First-principles data

GaHg3Mg4 (P4/mmm, tetragonal) was studied in r²SCAN+rVV10, where its volume per atom equals 19.8 Å³ per atom. Y2AlTe (Cmcm) was studied in HSE06, where its volume per atom equals 27.1 Å³ per atom.